Simulation summary

[r2SCAN] amorphous oxide of Ga and Zn in the atomic ratio 1:1, Zn atom (neighbours O at 1.88, 1.90, 2.05 and 2.23 Å; nearest metal Zn at 3.01 Å; 3.4 Å from the defect) at an O vacancy holding one H (charge 0; as H on metal; the missing O was bonded to 2 Ga and 1 Zn; nearest metals Zn at 1.8 Å, Ga at 1.9 Å, Zn at 2.5 Å, Ga at 2.8 Å and Ga at 3.3 Å) (remark: a learned potential made the glass; this form is never the stable one in HSE06): spin-up minus spin-down s-electron count in the atomic PAW sphere = 0.002 electrons, p-orbital spin population in the atom's PAW sphere = 0.001 electrons, d spin density integrated over the atom's PAW sphere = 0.002 electrons
[HSE06 on r2SCAN geometries] amorphous In-Ga-Zn oxide (In:Ga:Zn = 1:1:2), In atom (neighbours O at 2.04, 2.10, 2.10, 2.25 and 2.37 Å; nearest metal Ga at 2.97 Å; 2.33 Å from the defect) at an O vacancy (charge +1; the missing O was bonded to 1 In and 2 Ga; nearest metals Ga at 1.8 Å, Ga at 1.8 Å, In at 2.3 Å, Zn at 3.1 Å and Ga at 3.4 Å) (remark: a learned potential made the glass; this form is never the stable one in HSE06): spin-up minus spin-down s-electron count in the atomic PAW sphere = 0.000 electrons, p-orbital spin population in the atom's PAW sphere = 0.003 electrons, d spin density integrated over the atom's PAW sphere = 0.005 electrons
[r2SCAN] amorphous In-Ga-Zn oxide (In:Ga:Zn = 2:1:2), O atom (neighbours Zn at 1.99 Å (which has 4 O), In at 2.10 Å (5 O), In at 2.17 Å (6 O), In at 2.18 Å (5 O); 2.84 Å from the defect) at an O vacancy (charge +1; the missing O was bonded to 2 In and 1 Zn; nearest metals In at 2.0 Å, In at 2.1 Å, Zn at 2.3 Å, Zn at 2.9 Å and Ga at 3.6 Å) (remark: a learned potential made the glass; it may ionize in a larger cell; this form is never the stable one in HSE06): spin-up minus spin-down s-electron count in the atomic PAW sphere = 0.007 electrons, p-orbital spin population in the atom's PAW sphere = 0.035 electrons
[LAK on r2SCAN geometries] amorphous In-Ga-Zn oxide (In:Ga:Zn = 2:3:1), Ga atom (neighbours O at 1.80, 1.87 and 2.09 Å; nearest metal Zn at 3.10 Å; 1.73 Å from the defect) with the most spin in its sphere at an O vacancy (charge +1; the missing O was bonded to 1 In and 2 Ga; nearest metals Ga at 1.7 Å, In at 2.1 Å, Ga at 2.3 Å, Ga at 3.2 Å and Ga at 3.7 Å) (remark: a learned potential made the glass; this form is never the stable one in HSE06): spin-up minus spin-down s-electron count in the atomic PAW sphere = 0.135 electrons, p-orbital spin population in the atom's PAW sphere = 0.109 electrons, d spin density integrated over the atom's PAW sphere = 0.000 electrons
[r2SCAN] non-crystalline In–Ga–Zn oxide with [In]:[Ga]:[Zn] = 2:1:1, In atom (neighbours O at 2.10, 2.14, 2.17, 2.25, 2.25 and 2.33 Å; nearest metal Ga at 3.07 Å; 4.38 Å from the defect) at an O vacancy (charge +1; the missing O was bonded to 3 In and 1 Zn; nearest metals In at 1.4 Å, In at 2.5 Å, In at 2.6 Å, Zn at 2.6 Å and Zn at 3.6 Å) (remark: a learned potential made the glass; it may ionize in a larger cell; this form is never the stable one in HSE06): spin-up minus spin-down s-electron count in the atomic PAW sphere = 0.006 electrons, p-orbital spin population in the atom's PAW sphere = 0.002 electrons, d spin density integrated over the atom's PAW sphere = 0.000 electrons
[HSE06 on r2SCAN geometries] amorphous form of InGaZnO4, In atom (neighbours O at 2.10, 2.11, 2.12, 2.19 and 2.43 Å; nearest metal Ga at 3.33 Å; 2.53 Å from the defect) at an O vacancy (charge +1; the missing O was bonded to 3 In and 1 Ga; nearest metals In at 2.1 Å, In at 2.3 Å, Ga at 2.3 Å, In at 2.5 Å and Ga at 3.4 Å) (remark: a learned potential made the glass; it may ionize in a larger cell; this form is never the stable one in HSE06): spin-up minus spin-down s-electron count in the atomic PAW sphere = 0.027 electrons, p-orbital spin population in the atom's PAW sphere = 0.001 electrons, d spin density integrated over the atom's PAW sphere = 0.000 electrons
[r2SCAN] amorphous oxide of In and Zn in the atomic ratio 2:1, Zn atom (neighbours O at 1.87, 1.94 and 2.00 Å; nearest metal In at 2.96 Å; 2.36 Å from the defect) at an O vacancy holding one H (charge 0; as H on metal; the missing O was bonded to 3 In; nearest metals In at 1.7 Å, Zn at 2.4 Å, In at 2.5 Å, Zn at 2.5 Å and Zn at 3.2 Å) (remark: a learned potential made the glass; the structure isn't a minimum in HSE06; it may ionize in a larger cell; this form is never the stable one in HSE06): spin-up minus spin-down s-electron count in the atomic PAW sphere = -0.003 electrons, p-orbital spin population in the atom's PAW sphere = 0.009 electrons, d spin density integrated over the atom's PAW sphere = 0.018 electrons
[LAK on r2SCAN geometries] amorphous oxide of In and Ga in the atomic ratio 3:1, O atom (neighbours Ga at 1.89 Å (which has 3 O), In at 2.22 Å (5 O), In at 2.27 Å (6 O), In at 2.36 Å (5 O); 2.65 Å from the defect) at an O vacancy (charge +1; the missing O was bonded to 3 In and 1 Ga; nearest metals Ga at 1.8 Å, In at 2.3 Å, In at 2.4 Å, In at 3.2 Å and In at 3.7 Å) (remark: a learned potential made the glass; it may ionize in a larger cell; this form is never the stable one in HSE06): spin-up minus spin-down s-electron count in the atomic PAW sphere = 0.009 electrons, p-orbital spin population in the atom's PAW sphere = 0.060 electrons
[LAK on r2SCAN geometries] non-crystalline In–Ga–Zn oxide with [In]:[Ga]:[Zn] = 1:1:4, Zn atom (neighbours O at 1.94, 1.95 and 2.06 Å; nearest metal Zn at 2.71 Å; 1.71 Å from the defect) at an O vacancy (charge +1; the missing O was bonded to 1 In and 2 Zn; nearest metals Zn at 1.6 Å, Zn at 1.7 Å, Zn at 2.7 Å, In at 3.0 Å and In at 3.1 Å) (remark: a learned potential made the glass; it may ionize in a larger cell; this form is never the stable one in HSE06): spin-up minus spin-down s-electron count in the atomic PAW sphere = 0.052 electrons, p-orbital spin population in the atom's PAW sphere = 0.048 electrons, d spin density integrated over the atom's PAW sphere = 0.013 electrons
[r2SCAN] non-crystalline In–Ga–Zn oxide with [In]:[Ga]:[Zn] = 1:4:1, O atom (neighbours Ga at 1.81 Å (which has 3 O), Ga at 1.92 Å (6 O), Ga at 1.94 Å (5 O); 3.24 Å from the defect) at an O vacancy (charge +1; the missing O was bonded to 1 In, 2 Ga and 1 Zn; nearest metals Ga at 1.7 Å, Zn at 2.0 Å, Ga at 2.3 Å, In at 2.4 Å and Ga at 3.5 Å) (remark: a learned potential made the glass; this form is never the stable one in HSE06): spin-up minus spin-down s-electron count in the atomic PAW sphere = 0.003 electrons, p-orbital spin population in the atom's PAW sphere = 0.045 electrons
[HSE06 on r2SCAN geometries] amorphous oxide of In and Ga in the atomic ratio 1:5, Ga atom (neighbours O at 1.91, 1.92, 1.95, 2.02 and 2.06 Å; nearest metal Ga at 2.96 Å; 5.12 Å from the defect) at an O vacancy (charge +1; the missing O was bonded to 4 Ga; nearest metals Ga at 1.9 Å, Ga at 2.2 Å, Ga at 2.3 Å, Ga at 2.4 Å and Ga at 3.5 Å) (remark: a learned potential made the glass; it may ionize in a larger cell; this form is never the stable one in HSE06): spin-up minus spin-down s-electron count in the atomic PAW sphere = 0.006 electrons, p-orbital spin population in the atom's PAW sphere = 0.003 electrons, d spin density integrated over the atom's PAW sphere = 0.001 electrons
[LAK on r2SCAN geometries] non-crystalline In–Ga–Zn oxide with [In]:[Ga]:[Zn] = 1:3:2, Ga atom (neighbours O at 1.82, 1.86, 1.89 and 2.00 Å; nearest metal Ga at 2.84 Å; 1.82 Å from the defect) at an O vacancy (charge +1; the missing O was bonded to 2 Ga and 1 Zn; nearest metals Ga at 1.7 Å, Ga at 1.8 Å, Zn at 2.0 Å, Ga at 2.7 Å and Zn at 3.4 Å) (remark: a learned potential made the glass; this form is never the stable one in HSE06): spin-up minus spin-down s-electron count in the atomic PAW sphere = 0.002 electrons, p-orbital spin population in the atom's PAW sphere = 0.008 electrons, d spin density integrated over the atom's PAW sphere = 0.007 electrons
[HSE06 on r2SCAN geometries] non-crystalline In–Ga–Zn oxide with [In]:[Ga]:[Zn] = 1:3:6, O atom (neighbours Ga at 1.82 Å (which has 3 O), Ga at 1.85 Å (4 O), In at 2.28 Å (5 O); 3.26 Å from the defect) at an O vacancy (charge +1; the missing O was bonded to 1 Ga and 3 Zn; nearest metals Ga at 1.8 Å, Zn at 1.9 Å, Zn at 2.3 Å, Zn at 2.7 Å and Zn at 3.0 Å) (remark: a learned potential made the glass; this form is never the stable one in HSE06): spin-up minus spin-down s-electron count in the atomic PAW sphere = 0.003 electrons, p-orbital spin population in the atom's PAW sphere = 0.040 electrons
[HSE06 on r2SCAN geometries] non-crystalline In–Ga–Zn oxide with [In]:[Ga]:[Zn] = 2:1:3, O atom (neighbours Ga at 1.93 Å (which has 5 O), Zn at 1.97 Å (4 O), Zn at 2.05 Å (4 O); 2.64 Å from the defect) at interstitial H (charge 0; as H on metal; nearest metals Zn at 1.7 Å, Zn at 1.7 Å, Zn at 2.6 Å, Zn at 2.8 Å and Zn at 3.1 Å) (remark: a learned potential made the glass; this form is never the stable one in HSE06): spin-up minus spin-down s-electron count in the atomic PAW sphere = 0.004 electrons, p-orbital spin population in the atom's PAW sphere = 0.155 electrons
[HSE06 on r2SCAN geometries] non-crystalline In–Ga–Zn oxide with [In]:[Ga]:[Zn] = 4:1:1, H atom (neighbours Ga at 1.79 Å (which has 4 O), In at 1.84 Å (5 O); nearest O at 2.47 and 2.49 Å) at an O vacancy holding one H (charge 0; as H on metal; the missing O was bonded to 1 In and 2 Ga; nearest metals In at 1.9 Å, Zn at 2.0 Å, In at 2.4 Å, In at 2.5 Å and Ga at 3.4 Å) (remark: a learned potential made the glass; the structure isn't a minimum in HSE06; this form is never the stable one in HSE06): spin-up minus spin-down s-electron count in the atomic PAW sphere = 0.002 electrons
[LAK on r2SCAN geometries] amorphous In-Ga-Zn oxide (In:Ga:Zn = 2:2:1), O atom (neighbours Zn at 2.01 Å (which has 4 O), Ga at 2.09 Å (5 O), In at 2.16 Å (6 O), In at 2.31 Å (6 O); 2.51 Å from the defect) at interstitial H (charge 0; as H on metal; nearest metals Zn at 1.7 Å, Ga at 1.9 Å, In at 2.9 Å, Ga at 3.1 Å and In at 3.1 Å) (remark: a learned potential made the glass; the structure isn't a minimum in HSE06; this form is never the stable one in HSE06): spin-up minus spin-down s-electron count in the atomic PAW sphere = 0.003 electrons, p-orbital spin population in the atom's PAW sphere = 0.121 electrons
[LAK on r2SCAN geometries] amorphous oxide of Ga and Zn in the atomic ratio 5:1, Ga atom (neighbours O at 1.85, 1.92, 1.94, 2.01 and 2.02 Å; nearest metal Ga at 3.01 Å; 4.06 Å from the defect) at an O vacancy (charge +1; the missing O was bonded to 3 Ga; nearest metals Ga at 1.5 Å, Ga at 1.9 Å, Ga at 2.2 Å, Ga at 3.2 Å and Ga at 3.6 Å) (remark: a learned potential made the glass; this form is never the stable one in HSE06): spin-up minus spin-down s-electron count in the atomic PAW sphere = 0.001 electrons, p-orbital spin population in the atom's PAW sphere = 0.003 electrons, d spin density integrated over the atom's PAW sphere = 0.001 electrons
[HSE06 on r2SCAN geometries] non-crystalline In–Ga–Zn oxide with [In]:[Ga]:[Zn] = 3:1:1, In atom (neighbours O at 2.11, 2.13, 2.16 and 2.18 Å; H at 1.96 Å; nearest metal Ga at 3.40 Å; 1.96 Å from the defect) at an O vacancy holding one H (charge 0; as H on metal; the missing O was bonded to 3 In; nearest metals In at 2.0 Å, In at 2.1 Å, In at 2.1 Å, Ga at 3.5 Å and In at 3.8 Å) (remark: a learned potential made the glass; it may ionize in a larger cell; this form is never the stable one in HSE06): spin-up minus spin-down s-electron count in the atomic PAW sphere = 0.005 electrons, p-orbital spin population in the atom's PAW sphere = 0.008 electrons, d spin density integrated over the atom's PAW sphere = 0.006 electrons
[LAK on r2SCAN geometries] non-crystalline In–Ga–Zn oxide with [In]:[Ga]:[Zn] = 1:2:1, O atom (neighbours Zn at 2.03 Å (which has 4 O), In at 2.14 Å (5 O), In at 2.15 Å (6 O), In at 2.26 Å (4 O); 3.28 Å from the defect) at an O vacancy holding one H (charge 0; as H on metal; the missing O was bonded to 2 In, 1 Ga and 1 Zn; nearest metals In at 1.7 Å, Zn at 1.9 Å, Ga at 2.5 Å, In at 2.7 Å and Zn at 3.9 Å) (remark: a learned potential made the glass; this form is never the stable one in HSE06): spin-up minus spin-down s-electron count in the atomic PAW sphere = 0.006 electrons, p-orbital spin population in the atom's PAW sphere = 0.053 electrons
[LAK on r2SCAN geometries] amorphous oxide of In and Zn in the atomic ratio 1:2, O atom (neighbours Zn at 1.97 Å (which has 4 O), Zn at 2.00 Å (4 O), Zn at 2.02 Å (5 O), In at 2.09 Å (4 O); 3.1 Å from the defect) at an O vacancy (charge +1; the missing O was bonded to 2 In and 2 Zn; nearest metals In at 2.0 Å, Zn at 2.1 Å, In at 2.2 Å, Zn at 2.9 Å and Zn at 3.5 Å) (remark: a learned potential made the glass; it may ionize in a larger cell; this form is never the stable one in HSE06): spin-up minus spin-down s-electron count in the atomic PAW sphere = 0.005 electrons, p-orbital spin population in the atom's PAW sphere = 0.038 electrons
[r2SCAN] amorphous In-Ga-Zn oxide (In:Ga:Zn = 3:2:1), In atom (neighbours O at 2.11, 2.16, 2.17, 2.18 and 2.21 Å; H at 2.00 Å; nearest metal Ga at 3.06 Å; 1.97 Å from the defect) at an O vacancy holding one H (charge 0; as H on metal; the missing O was bonded to 2 In and 1 Ga; nearest metals Ga at 1.9 Å, In at 2.0 Å, In at 2.3 Å, Ga at 3.3 Å and Zn at 3.4 Å) (remark: a learned potential made the glass; it may ionize in a larger cell; this form is never the stable one in HSE06): spin-up minus spin-down s-electron count in the atomic PAW sphere = 0.007 electrons, p-orbital spin population in the atom's PAW sphere = 0.011 electrons, d spin density integrated over the atom's PAW sphere = 0.005 electrons
[r2SCAN] amorphous oxide of In and Zn in the atomic ratio 1:1, O atom (neighbours In at 2.11 Å (which has 4 O), In at 2.17 Å (5 O), In at 2.21 Å (6 O), In at 2.53 Å (4 O); 3.21 Å from the defect) at an O vacancy (charge +1; the missing O was bonded to 3 In and 1 Zn; nearest metals In at 2.1 Å, In at 2.5 Å, Zn at 2.6 Å, In at 2.9 Å and Zn at 3.4 Å) (remark: a learned potential made the glass; it may ionize in a larger cell; this form is never the stable one in HSE06): spin-up minus spin-down s-electron count in the atomic PAW sphere = 0.011 electrons, p-orbital spin population in the atom's PAW sphere = 0.056 electrons
[r2SCAN] amorphous oxide of Ga and Zn in the atomic ratio 1:2, O atom (neighbours Zn at 1.89 Å (which has 3 O), Ga at 1.93 Å (4 O), Zn at 2.02 Å (4 O), Zn at 2.31 Å (5 O); 2.36 Å from the defect) at an O vacancy (charge +1; the missing O was bonded to 1 Ga and 2 Zn; nearest metals Ga at 1.8 Å, Zn at 2.1 Å, Zn at 2.3 Å, Zn at 3.2 Å and Ga at 3.4 Å) (remark: a learned potential made the glass; it may ionize in a larger cell; this form is never the stable one in HSE06): spin-up minus spin-down s-electron count in the atomic PAW sphere = 0.012 electrons, p-orbital spin population in the atom's PAW sphere = 0.051 electrons
[HSE06 on r2SCAN geometries] amorphous oxide of In and Ga in the atomic ratio 1:1, In atom (neighbours O at 2.04, 2.07, 2.09 and 2.10 Å; nearest metal Ga at 3.17 Å; 2.56 Å from the defect) at an O vacancy (charge +1; the missing O was bonded to 3 In and 1 Ga; nearest metals In at 1.9 Å, In at 2.1 Å, Ga at 2.4 Å, In at 2.6 Å and In at 3.8 Å) (remark: a learned potential made the glass; this form is never the stable one in HSE06): spin-up minus spin-down s-electron count in the atomic PAW sphere = 0.003 electrons, p-orbital spin population in the atom's PAW sphere = 0.003 electrons, d spin density integrated over the atom's PAW sphere = 0.002 electrons